| formula | system | theory | remark | co-adsorption energy of both molecules before reaction (negative if bound) [eV] | reaction energy (from the separated reactants to the separated products) [eV] | reaction energy (from the separated reactants to the adsorbed products, before desorption) [eV] | desorption energy of both gaseous products [eV] |
|---|---|---|---|---|---|---|---|
| amorphous SiO2 with 4.1 OH per nm² | etch step (*O)3Si(OH) + HF(g) + NH3(g) → (*O)3SiF + H2O(g) + NH3(g) (HF replacing OH, with NH3 as the proton's relay), at a site where one Si atom starts bonded to O at 1.59, O at 1.61, O at 1.64, O at 1.65 Å, 1.45 nm² cell | ωB97M-V//r2SCAN+rVV10 | not checked against measurements; one patch of a glass that a learned potential made; one site of one small amorphous model; the surface is metastable, as it has a lower form | -1.61 | -0.33 | -1.48 | 1.15 |